First-principles data

When VRh in P2/m is calculated with DFT (PBEsol), the electronic density of states near the Fermi level (within about 0.4 eV) is 0.813 states/eV per atom. We ran HSE06 hybrid DFT on SrTe in P63/mmc, #194 and found that its cell volume per atom is 38.0 Å³/atom. When pyrite-type PtBi2 in Pa-3, #205 is calculated with PET-OMAD-S (machine-learned potential) (remark: without LO-TO splitting), the maximum zone-center phonon frequency (no LO-TO splitting) is 141 cm^-1. When gamma-Mg2SiO4 (-3.6% equibiaxial strain in (001), other strain components zero) is calculated with r2SCAN meta-GGA, the calculated electronic band gap is 6.69 eV. Experiment gives unstrained Mg2SiO4 (forsterite, Pnma) a band gap of 7.8 eV. When CaMoSe4 in I41/a, #88 (using the SrMoSe4 cell parameters) is calculated with r2SCAN meta-GGA, the mean nearest-neighbor separation is 2.466 Å and the average nearest-neighbor distance at the 8-coordinate Ca site is 3.258 Å. We ran HSE06 hybrid DFT on MoPt2Ni in P4/mmm (remark: doubtful: differences from other cells or methods may come from unequal k-meshes, smearings or other settings; without LO-TO splitting) and found that its maximum zone-center phonon frequency (no LO-TO splitting) is 253 cm^-1. We ran r2SCAN meta-GGA on Sc3Al2N5 in C2/m and found that its direction-averaged hole mass m_h (harmonic mean) is 0.439 m0. When Ag2Bi2SeSF4 in Amm2, #38 is calculated with PET-MAD-S 1.6 (machine-learned potential), the E_form is -1.44 eV per atom.